DFT results

Formula & Symmetry & Case & Functional & Remark & Result \\
\hline
monoclinic WMo$_{3}$S$_{2}$Se$_{6}$ & Pm, monoclinic & V$_\text{S}^{0}$ (next to 1 Mo and 2 W), 24-site supercell & HISS+SOC & - & calculated largest E$_{g}$ near the Fermi energy 0.766 eV; calculated energy gap between occupied and unoccupied states 0.766 eV \\
(010) orthorhombic TiMo surface & Pmmn, orthorhombic & 7.9 Å thin film & r2SCAN+rVV10 & - & N(E) within ~0.2 eV of E$_{F}$ 1.043 states/eV per atom \\
Ti3VC2N2 & P4/mmm & neutral V vacancy, 32-atom cell, from the pure elements & r²SCAN & - & formation energy E$_{f}$ 4.63 eV \\
(010) monoclinic YAu$_{6}$Al surface & C2/m, monoclinic & 10.8 Å thin film & GGA-PBEsol & - & E$_{vac}$ − E$_{F}$ 4.51 eV \\
(010) orthorhombic Ba$_{2}$SrPd surface & Immm, orthorhombic & 6.1 Å thin film & HSE & - & N(E) within ~0.2 eV of E$_{F}$ 0.801 states/eV per atom \\
MgCd3S4 & P3m1 & - & r²SCAN & - & cell parameter a 4.132 Å; cell length c 13.41 Å \\
rhombohedral Mg$_{4}$Ag$_{3}$Ge & R$\bar{3}$m, rhombohedral & V$_\text{Mg}^{0}$ (14-fold site), 32-site supercell & LDA & - & N(E) within ~0.4 eV of E$_{F}$ 0.286 states/eV per atom \\
(100) tetragonal LaPd$_{6}$Te$_{2}$ surface & I4mm, tetragonal & 8.2 Å thin film & r²SCAN & - & mean nearest-neighbor separation 2.687 Å; extent of the slab's atomic coordinates along the surface normal 6.860 Å; minimum atomic pair distance r$_{min}$ 2.566 Å \\
tetragonal SrLaAs$_{2}$O$_{8}$ & I$\bar{4}$, tetragonal & Pb$_\text{As}$ (site 1 of 2), on 1 of 4 sublattice sites & PET-MAD-S 1.6 (machine-learned potential) & - & substitutional energy 5.06 eV \\
orthorhombic ZnVO$_{3}$ & Cmcm, orthorhombic & - & TASK & - & largest local magnetic moment (spin contribution) 1.138 Bohr magnetons \\
tetragonal CaV$_{2}$O$_{4}$ & I4$_{1}$/amd, tetragonal & Ti$_\text{V}$, on 1 of 8 sublattice sites & GGA-PBEsol & doubtful: the moment doesn't fit the electron count, so bands are partly filled on this k-mesh & N(E) within ~0.4 eV of E$_{F}$ 0.666 states/eV per atom; spin polarization around the Fermi energy 6.70 %; net spin magnetization integrated over the cell 1.624 Bohr magnetons; largest local magnetic moment (spin contribution) 1.674 Bohr magnetons \\
tetragonal PrZnSbO & P4/nmm, tetragonal & - & MS1 & - & largest local magnetic moment (spin contribution) 1.955 Bohr magnetons \\